* BiLa2Sb3 (Aem2), -3% (001) biaxial strain: PET-MAD-S 1.6 (machine-learned potential) strain energy per atom 17.90 meV atom⁻¹, ⟨σ_∥⟩ (tension positive) -3.221 GPa
* WMoO6 (P4mm): GGA-PBE cell parameter a 5.331 angstrom, lattice parameter c 4.066 angstrom, density 5.400 g cm⁻³, ⟨d_NN⟩ 1.821 angstrom, shortest O nearest-neighbour distance 1.714 angstrom, longest O bond length in the first coordination shell 1.913 angstrom
* 10H-ZnS (P63mc): DFT-LDA conduction-band effective mass 0.15 m_e [experimental value: ZnS (phase not stated): electron mass 0.28 m_e (at Γ)]
* Zn3HgS4 (Pm), +3% (010) biaxial strain: HSE06@PBE calculated minimum vertical band gap 1.826 eV
* ZrAlLuO5 (Amm2), at p = 6 GPa: r²SCAN directional harmonic mean hole mass ⟨1/m_h*⟩⁻¹ 1.856 m_e
* PdCo3Si4 (R3): GFN1-xTB (tight binding) volume 12.3 Å^3/atom
* ZnCdMgSe3 (P3m1), cell parameters taken from MgCdZnS3: GGA-PBEsol conduction-band effective mass 0.13 m_e
* Zn2Hg2SeSTe2 (P3m1), ε_[0001] = -1.5%, uniaxial: Stillinger-Weber (force field) volume 27.2 Å^3/atom